## Mg6Ir2Rh, (0001) film, about 8 Å thick (on the ordered crystal's own axes), with Ag for the outermost Mg
DFT (PBEsol) results
mean distance to the closest neighbouring atom: 2.626 Å
thickness between the outermost atoms: 6.783 Å
distance from a substituted site to the nearest host atom in the film: 2.619 Å

## Co-Pt-Ni compound CoPtNi$_{2}$ in I$\bar{4}$m2, No. 119
DFT (PBEsol) results
DOS near E$_{F}$ (about ±0.4 eV): 1.300 states/eV per atom
spin polarisation in the vicinity of the Fermi level: -51.45 %
maximum atom-resolved spin moment: 1.823 μB

## magnesium indium phosphide (MgIn$_{2}$P$_{2}$) in P6$_{3}$/mmc, No. 194, As incorporated on the P sublattice, 1 in 16
SG4 results
DOS near E$_{F}$ (about ±0.4 eV): 0.088 states/eV per atom

## strontium calcium titanium oxide (SrCaTi$_{2}$O$_{6}$) in Pmc2$_{1}$, No. 26
r2SCANh results
calculated largest energy gap near the Fermi level: 3.595 eV
calculated occupied-unoccupied gap: 3.595 eV

## Co-Ni-Zn compound CoNi$_{2}$Zn in R$\bar{3}$m, No. 166
DFT (PBEsol) results
magnetic moment per atom: 0.58 μB/atom

## Sc10Bi5Sb3Te2 in Amm2
r2SCAN meta-GGA results
crystal density: 6.661 g/cc
mean distance to the closest neighbouring atom: 2.952 Å
lattice parameter along the a axis: 5.952 Å
lattice parameter b: 5.952 Å
lattice constant c: 29.77 Å
mean Bi–neighbor distance (6 nearest neighbors): 2.983 Å

## ordered Si$_{0.5}$Ge$_{0.5}$ in P2$_{1}$, No. 4
r2SCAN meta-GGA results
remark: doubtful: it includes the strain energy of another functional's geometry
ΔH$_{f}$: 0.21 eV per atom

## Sc-Pd-Ga compound Sc$_{4}$PdGa$_{3}$ in P4/mmm, No. 123
r2SCAN+SOC results
DOS near E$_{F}$ (about ±0.2 eV): 0.389 states/eV per atom